{"compound": "bare cubic TaN(100), distorted", "system": "surface Ta atom (bonded to H and 5 N; 0.5 Å below the adsorbate-free surface's top heavy atom) beside reacted SiHMe3 (split into C3H9Si (on N) and H (on Ta)), coverage 0.65 per nm²", "method": "PBEsol ΔSCF on r2SCAN+rVV10 geometries", "remark": "its lab check passed, but had no case like this; the thin slab distorts; the surface is metastable, as it has a lower form; the slab is probably too thin, so it may be 0.4 eV off; its calibration, in a metal, may not carry over; other products may be lower", "Fermi-referenced Ta 4f7/2 XPS binding energy calibrated to a single measured peak [eV]": 23.41}